According to transition-state theory on rev-vdW-DF2//r²SCAN+rVV10, the reaction Hf(NMe2)4 → Hf(NMe2)3* + NMe2* (Hf(NMe2)4 = tetrakis(dimethylamido)hafnium) at a full inhibitor layer of acetic acid (bound by AcOH → C2H3O2* + ½ H2; 7.6 per nm²) on bare Ru(0001) (1.57 nm² cell, gas at 10 Pa) (remark: not checked against measurements; from a constrained structure, not a true saddle; the inhibitors move aside, over an unknown barrier; with estimated vibrations) has a log10 of the forward rate constant from the adsorbed state (s⁻¹) at 250 °C of -42.8. According to r²SCAN+rVV10 with spin–orbit coupling, Sc adatom on free-standing monolayer 2H-WS₂ (remark: such values missed their lab check) has an E(0/-) - E_VBM of 2.05 eV, an E_CBM - E(0/-) of -0.34 eV and a (0/-1) charge transition level relative to the vacuum level of -3.68 eV. At the PBE0-D3(BJ)//ωB97X-D3(BJ) level, the electron-induced heterolytic cleavage Si(SiH₃)Cl → Si(SiH₃)⁺ + Cl⁻ in the gas phase (remark: not checked against measurements) shows a thermochemical threshold at 0 K of 8.52 eV. At the DFT (PBEsol) level, w-AlN:Sc with Sc at 16.7% of cation sites ((0001) film, -2% biaxial strain, one Al₄₀Sc₈N₄₈ SQS) (remark: the same calculation in r2SCAN+rVV10 missed its lab check) shows an ion-clamped dielectric constant perpendicular to c of 4.96 and an ε∞ parallel to c of 5.22.